| Compound | Symmetry | Case | Functional | Remark | Result |
|---|---|---|---|---|---|
| the reaction CH3O* → CH3* + O* on Ru(10-15) | - | - | r2SCAN+rVV10//rev-vdW-DF2 | the same calculation in rev-vdW-DF2 missed its lab check | activation barrier relative to the adsorbed reactant 1.49 eV |
| O-vacancy defect in an a-In-Zn-O film composition of In:Zn = 2:1 (atomic) | - | 168-atom sample no. 1, Fermi level at the conduction band minimum, against ½O2 | DD-PBE0 | a learned potential made the glass; not checked against measurements | ΔE_f of the most stable configuration among the sites, q = +2 1.91 eV; ΔE_f of the most stable configuration among the sites, q = 0 2.08 eV |
| monoclinic P21/c ZrO2 with 6.25% Sn substitution on the cation sublattice and 3.12% uncompensated vacancies on the O sublattice | - | stress-free, one quasi-random Zr30Sn2O62 cell | HSE06 on r2SCAN+rVV10 geometries | not checked against measurements | energy relative to the polar orthorhombic Pca2_1 phase -36.7 meV per formula unit |
| amorphous InGaZnO4 (cooled at 270 K/ps) | - | 11 O atoms (those within 4 Å of the defect) at interstitial H (charge -1; as H on metal; nearest metals Zn at 1.6 Å, In at 1.8 Å, Ga at 2.5 Å, Zn at 3.0 Å and In at 3.2 Å) | r²SCAN | not checked against measurements; a learned potential made the glass; usually not the lowest form at this charge; without the cell's charged background, about 0.2 eV higher per unit of positive charge | average initial-state O 1s BE shift vs. the same atoms in the defect-free cell -0.17 eV |
| Ag at the coincidence interface of Cu(001) with TiN(001) | - | substituting for Cu 1.3 Å from the interface plane, one solute atom per 0.83 nm², matched at 13:9 surface cells, rotated by 33.7°, TiN strained by 1.5% and 1.5% | r²SCAN | not checked against measurements; an idealized interface, with no sites tried inside the TiN | dopant or impurity segregation energy, bulk Cu substitutional site as zero (negative if trapped) -0.30 eV |
| amorphous mixed oxide of indium, gallium and zinc in the atomic proportions 1:1:2 | - | O atom (bonded to 2 Ga and 1 Zn; 3.53 Å from the defect) at interstitial H (charge -1; as a hydroxyl; nearest metals Zn at 2.4 Å, Zn at 2.5 Å, In at 2.7 Å, Zn at 2.8 Å and Zn at 3.3 Å) | LAK on r2SCAN geometries | such values missed their lab check; a learned potential made the glass; metals trap two of the electrons, and in HSE06 such forms are almost never as stable as charge +1; includes a lasting rearrangement of the glass | ¹⁷O quadrupolar coupling constant C_Q 2.97 MHz |
| CHCHCHCC adsorbed on Si-terminated PtSi(011) (axes b < a < c) | - | - | rev-vdW-DF2 | this method missed its lab check; the surface itself rearranges | formation energy w.r.t. CH4(g) + H2(g) 6.84 eV |
| zinc-blende boron phosphide | F-43m, cubic | chlorine-for-phosphorus substitution (Cl(P)), charge +2, no free-carrier scattering, 1e20 defects/cm³ | HSE06 (partly with r2SCAN force constants) + T-matrix and Boltzmann transport | the same calculation in r2SCAN missed its lab check on dopants that give free carriers; from a small supercell, whose images affect the defect strongly | lattice thermal conductivity reduction at 300 K 65 %; thermal resistivity increment ΔW (300 K) 3.5 m K/kW |
| gaseous AsF5⁻ | - | doublet, anion of: arsenic pentafluoride | ωB97X-D3(BJ) | - | zero-point vibrational energy (ZPVE) 0.297 eV; lowest normal-mode frequency (harmonic) 157 1/cm; highest harmonic vibrational frequency 694 1/cm |
| V_Sc at the Al/Sc-terminated L1_2 Al3Sc(211) surface | - | ideal cut, lowest-energy termination | r²SCAN | not checked against measurements | Vineyard attempt frequency along [01-1] 1300 THz; imaginary frequency of the transition state for diffusion along [01-1] (absolute value) 3.4 THz |
| a-SiO2 functionalized with OH at 4.1 groups/nm² | - | Si atom (in C6H16NSi; bonded to 2 H and N, and to O of the surface) of reacted SiH3(NiPr2) (split into C6H16NSi (on O) and H (on Si)), coverage 0.69 per nm² | HSE06 ΔSCF on r2SCAN+rVV10 geometries | its lab check passed, but had no case like this; one small patch, and a learned potential made the glass; the surface is metastable, as it has a lower form; other products may be lower | Si 2p3/2 XPS binding energy referred to the vacuum level of the surface before adsorption and calibrated to a single measured peak 107.57 eV; Si 2p3/2 CLS relative to the substrate component -1.35 eV |
| gas-phase release of a singly charged chlorine cation from SnCl2(AsH3)⁺ to form SnCl(AsH3) | - | - | ωB97M-V//ωB97X-D3(BJ) | not checked against measurements | D(0 K) 8.23 eV |
| β-Si3N4(10-10) (clean starting surface, Cl(ads) surface density 1.5 nm⁻²) | - | reaction 1/2 Cl2(g) → Cl(surface), 1.32 nm² cell | rev-vdW-DF2//r2SCAN+rVV10 | not checked against measurements; a rebuilt layer, which a real surface needn't reach | mean reaction energy between zero coverage and this coverage -3.13 eV |
| aqueous equilibrium [TiO(H2O)5]²⁺ + HSO4⁻ + H⁺ ⇌ [Ti(SO4)(H2O)5]²⁺ + H2O | - | ligand, in any protonation state: sulfate | ωB97M-V/SMD//B3LYP-D4 with 12 explicit outer waters | not checked against measurements, and ωB97M-V/SMD's mean absolute error on binding constants is 1.8 log units; a species may have a lower form | log_10 K (25 °C) -5.5; standard Gibbs free energy change for the reaction at 25 °C 31.4 kJ/mol |
| titanium trialuminide | I4/mmm, tetragonal | Ta dissolved, rich limits set by the pure elements or spontaneous vacancies, ignoring other compounds | optB86b-vdW on r2SCAN geometries | the same calculation in r2SCAN missed its lab check; this route is in doubt | Q (V_Al mechanism, equilibrium, Ti-rich, from the most stable site) 2.84 eV; equilibrium activation energy for diffusion by the Al vacancy mechanism, relative to its most stable site (Al-rich limit) 5.44 eV |
| amorphous In-Ga-Zn oxide (In:Ga:Zn = 5:1:6) | - | O atom (bonded to 2 Ga and 1 Zn; 2.92 Å from the defect) at an O vacancy (charge +2; the missing O was bonded to 2 In and 2 Zn; nearest metals Zn at 1.9 Å, In at 2.2 Å, In at 2.3 Å, Zn at 2.6 Å and Ga at 3.2 Å) | r²SCAN | such values missed their lab check; a learned potential made the glass | ¹⁷O quadrupolar coupling constant C_Q 5.83 MHz; asymmetry parameter η of the electric field gradient tensor 0.10 |
| the gas-phase dissociative ionization e⁻ + P(iPr)Cl2 → P(iPr)Cl⁺ + Cl + 2 e⁻ | - | - | r2SCAN-D4//ωB97X-D3(BJ) | not checked against measurements | thermochemical reaction threshold ΔE(0 K) 11.34 eV |
| a single Rh adatom at a close-packed step of W(110) | - | - | transition-state theory on r2SCAN+rVV10 | this method missed its lab check on barriers; the slab's magnetism may be an artefact; the prefactor is assumed, and may be tenfold off | rate constant k(25 °C) per path for descent of the step by the exchange mechanism 4.4e-17 s⁻¹; rate constant k(100 °C) per path for descent of the step by the exchange mechanism 2.4e-11 s⁻¹; rate constant k(250 °C) per path for descent of the step by the exchange mechanism 8.4e-05 s⁻¹; rate constant k(400 °C) per path for descent of the step by the exchange mechanism 0.36 s⁻¹ |
| the reaction AlH3Cl* → AlH2Cl* + H* on Al-terminated Al3Ta(110) | - | - | optB88-vdW//rev-vdW-DF2 | this method puts whole depositions too far uphill | reaction energy for separately adsorbed reactants and products 0.09 eV |
| elementary step AlF2* + * → AlF* + F* on Mo(321) | - | - | harmonic transition-state theory on r2SCAN+rVV10//rev-vdW-DF2 | the same calculation in rev-vdW-DF2 missed its lab check on barriers | lg(k_fwd/s⁻¹) at 200 °C 11.6; lg(k_fwd/s⁻¹) at 300 °C 11.7; lg(k_fwd/s⁻¹) at 400 °C 11.8; 300 °C reverse rate constant per site at unit coverages, log10(k/s⁻¹) 8.6 |
| nitrogen-on-oxygen substitutional defect in amorphous indium-gallium-zinc oxide (In:Ga:Zn molar ratio of 2:3:1) | - | mean over sites | HISS | a learned potential made the glass; not checked against measurements, and a related check on crystals missed; the sites that gave a value needn't be typical | reaction energy for filling the oxygen vacancy with ½N2 (charge state 0 → -1, Fermi level at the CBM, negative if favorable) -0.52 eV; reaction energy for filling the oxygen vacancy with ½N2 (charge state +2 → -1, Fermi level at the CBM, negative if favorable) -1.56 eV |
| polar orthorhombic (Pca21) HfO2 with Sn on 12.5% of the cation sites | - | stress-free, one quasi-random Hf28Sn4O64 cell, uniform polarization reversal through the tetragonal structure | r2SCAN+rVV10 | the tetragonal structure is no minimum here, so the path may pass by others | V‡ per cation site 33.31 Å^3; calculated VBM–CBM gap (at the transition state) 4.32 eV |
| ScBe5 | P6/mmm, hexagonal | r2SCAN structure | HSE06 + Boltzmann transport with a constant mean free path | the same calculation in r2SCAN missed its lab check | apparent Hall density at T = 295 K based on the magnitude of the average R_H 3.70 ×10²² cm⁻³; μ_H(295 K) per nm of mean free path 1.43 cm²/(V s) |
| a-Al2O3 functionalized with OH at 7.2 groups/nm² | - | surface Al atom (bonded to 4 O, and to C of the adsorbate; 1.5 Å below the adsorbate-free surface's top heavy atom) beside intact adsorbed CH2, coverage 0.90 per nm² | r2SCAN ΔSCF on r2SCAN+rVV10 geometries | one small patch, and a learned potential made the glass; the surface is metastable, as it has a lower form; at best metastable, as a reacted form is lower; a bond of the surface opens | Al 2p3/2 CLS relative to the substrate component 0.19 eV; Al 2p3/2 initial-state shift vs. the substrate line 0.04 eV; Al 2p3/2 core-level shift from the substrate line (final-state part only) 0.15 eV |